Simulation summary

We ran r2SCAN on HgZn4O5 in I4/m, #87 and found that its density of states within about 0.2 eV of the Fermi energy is 0.064 states/eV per atom.

When Al5In2As6Sb in R3m, #160 (-2.25% isotropic strain within the (0001) plane) is calculated with MACE-MPA-0+D3(BJ) (machine-learned potential), the minimum optical phonon frequency ω_min at the Γ point (imaginary modes negative) is 25.97 1/cm.

When GaScIn2N4 in Cm (-2% biaxial strain in the (100) plane) is calculated with PBEsol, the cell volume per atom is 11.1 Å^3/atom.

We ran PBEsol on NbTaLu2O8 in I-4, #82 and found that its ΔHf is -3.24 eV atom⁻¹.

We ran HISS on CsH2I in Pmmn, #59 ((001)-plane biaxial strain: +2.4%, cell clamped out of plane) and found that its calculated band gap is 5.78 eV.

When CoLaH6 in R-3m, #166 is calculated with r2SCAN, the ΔHf is -0.47 eV atom⁻¹.

We ran PBEsol on AlGaCuTa in Pmmm, #47 and found that its resistivity ρ at 300 K is 7.9 μΩ·cm.

When antimony sulfide iodide in C2/m, #12 is calculated with MACE-MPA-0+D3(BJ) (machine-learned potential), the minimum optical phonon frequency ω_min at the Γ point (imaginary modes negative) is 51.47 1/cm.